We ran r2SCAN+rVV10 on a perovskite cell of 8 SrTiO3 units with 4 of its strontium atoms replaced by barium (one quasi-random cell, (111) film at -2% biaxial strain, space group Cc) (remark: not checked against measurements; for one orientation of the dopants) and found that its fraction of O character at the top of the valence band is 0.99, its Ti contribution to the conduction band minimum is 0.93 and its O contribution to the conduction band minimum is 0.05.
When perovskite BaTiO3 with 1 La for Ba and 1 Al for Ti in 8 formula units (one quasi-random cell, stress-free, space group R3m) is calculated with r2SCAN+rVV10 (remark: not checked against measurements), the fraction of O character at the top of the valence band is 0.99, the Ti contribution to the conduction band minimum is 0.91 and the O contribution to the conduction band minimum is 0.08.